{"formula": "Zn(Me-amd)(C2H5) adsorbed on Ni(111)", "case": "Me-amd: N,N'-dimethylacetamidinate", "xc": "rev-vdW-DF2", "remark": "some starts fell apart, so it may be short-lived", "closest Zn(ads)–Ni(surf) contact [Å]": 2.39, "closest N(ads)–Ni(surf) contact [Å]": 1.94, "closest C(ads)–Ni(surf) contact [Å]": 1.99, "r(Zn–C) within the adsorbate [Å]": 1.98, "longest C-C bond length in the adsorbate [Å]": 1.53, "r(Zn–N) within the adsorbate [Å]": 2.10}